{"compound": "CdI2-type ZrTe2", "method": "PBEsol", "ω_log [meV]": 12.1, "clean-limit London penetration depth [nm]": 73, "ξ_clean [nm]": 2949, "λ⟨ω²⟩ [meV²]": 78}
{"compound": "CaHfPt2", "space_group": "Fm-3m, No. 225", "method": "r2SCAN", "ω_log [meV]": 6.09, "r2SCAN London penetration depth λ_L in the clean limit [nm]": 36, "coherence length ξ of the defect-free superconductor calculated with the r2SCAN functional [nm]": 516, "spread of SC gap Δ(k) over the FS, r2SCAN [%]": 61, "λ⟨ω²⟩ (r2SCAN) [meV²]": 44}
{"compound": "Y3Ge2", "space_group": "P4/mbm, No. 127", "method": "PBEsol", "ω_log [meV]": 13.7, "clean-limit London penetration depth [nm]": 94, "ξ_clean [nm]": 64, "relative spread of the superconducting gap Δ_k across the Fermi surface [%]": 82, "λ⟨ω²⟩ [meV²]": 163}
{"compound": "rock-salt ScS", "space_group": "Fm-3m, No. 225", "method": "PBEsol", "ω_log [meV]": 18.3, "clean-limit London penetration depth [nm]": 38, "ξ_clean [nm]": 107, "relative spread of the superconducting gap Δ_k across the Fermi surface [%]": 57, "λ⟨ω²⟩ [meV²]": 326}